Computed values

Calculations on CoSi2 (Fm-3m) (fluorite-type structure, in compression along [100], other stresses relaxed) with r²SCAN (remark: past the first instability in r2SCAN) yield a true compressive stress (at 26% compressive strain) of 155.7 GPa, a true compressive stress (at 28% compressive strain) of 181.5 GPa and a true compressive stress (at 30% compressive strain) of 210.8 GPa.
Calculations on monoclinic gallia (C2/m, #12) (β-gallia-type structure, axes b < c < a, β = 104°, in compression along [010], other stresses relaxed) with r²SCAN (remark: past the first instability in r2SCAN) yield a true compressive stress (at 24% compressive strain) of 139.6 GPa, a true compressive stress (at 26% compressive strain) of 164.7 GPa, a true compressive stress (at 28% compressive strain) of 192.7 GPa and a true compressive stress (at 30% compressive strain) of 221.4 GPa.
With r²SCAN, we obtain for cubic metallic rhodium (Fm-3m, #225) (in compression along [111], other stresses relaxed) (remark: run without spin, though a magnetic state lies lower at the highest stress; past the first instability in r2SCAN) a true compressive stress (at 17% compressive strain) of 69.6 GPa and a true compressive stress (at 18% compressive strain) of 54.0 GPa.
Calculations on hexagonal gallium(III) nitride (P6_3mc, #186) (wurtzite structure, in compression along [10-10], other stresses relaxed) with RPBE yield a true compressive stress (at 0.8% compressive strain) of 2.15 GPa, a true compressive stress (at 2% compressive strain) of 5.37 GPa, a true compressive stress (at 4% compressive strain) of 10.7 GPa, a true compressive stress (at 6% compressive strain) of 15.8 GPa, a true compressive stress (at 8% compressive strain) of 20.8 GPa and a true compressive stress (at 10% compressive strain) of 25.3 GPa.
Calculations on orthorhombic titanium disilicide (Fddd, #70) (C54 structure, axes b < a < c, in compression along [001], other stresses relaxed) with PBEsol yield a true compressive stress (at 0.8% compressive strain) of 3.47 GPa, a true compressive stress (at 2% compressive strain) of 8.96 GPa, a true compressive stress (at 4% compressive strain) of 18.8 GPa, a true compressive stress (at 6% compressive strain) of 29.4 GPa, a true compressive stress (at 8% compressive strain) of 40.7 GPa and a true compressive stress (at 10% compressive strain) of 52.8 GPa.
Calculations on tetragonal moly disilicide (I4/mmm, #139) (C11b structure, in compression along [110], other stresses relaxed) with r²SCAN (remark: past the first instability in r2SCAN) yield a true compressive stress (at 16% compressive strain) of 92.4 GPa, a true compressive stress (at 18% compressive strain) of 94.7 GPa, a true compressive stress (at 19% compressive strain) of 92.6 GPa and a true compressive stress (at 20% compressive strain) of 84.6 GPa.
With PBEsol, we obtain for cubic ruthenium monoaluminide (Pm-3m, #221) (in compression along [110], other stresses relaxed) (remark: past the first instability in r2SCAN) a true compressive stress (at 12% compressive strain) of 35.2 GPa, a true compressive stress (at 14% compressive strain) of 36.4 GPa, a true compressive stress (at 15% compressive strain) of 35.9 GPa and a true compressive stress (at 16% compressive strain) of 31.5 GPa.
Calculations on cubic germanium (Fd-3m, #227) (in compression along [100], other stresses relaxed) with PBEsol yield a true compressive stress (at 0.8% compressive strain) of 0.73 GPa, a true compressive stress (at 2% compressive strain) of 1.77 GPa, a true compressive stress (at 4% compressive strain) of 3.43 GPa, a true compressive stress (at 6% compressive strain) of 4.85 GPa, a true compressive stress (at 8% compressive strain) of 5.97 GPa and a true compressive stress (at 10% compressive strain) of 6.69 GPa.